When Rh₂Co₃Ni [C2/m] (+2% uniaxial strain along [001]) is calculated with r²SCAN, the distance from Rh to its farthest first-shell neighbor is 2.693 Å and the average transverse strain is -0.648 %.